According to HSE06 (partly with r²SCAN force constants) + T-matrix and Boltzmann transport, the point defect Ru(C) in 4H-SiC (polytype 4H, C_k site, neutral charge state, directional average) (remark: the same calculation in r2SCAN missed its lab check; from a small supercell, whose images affect the defect strongly; rough, as it relaxed to another structure than r2SCAN's; that move may be an artifact of one k-point) has a threshold defect concentration (10% decrease in lattice thermal conductivity κ_lat, 300 K) of 1.1e+18 cm^-3 and a threshold defect concentration (50% decrease in lattice thermal conductivity κ_lat, 300 K) of 2.6e+19 cm^-3.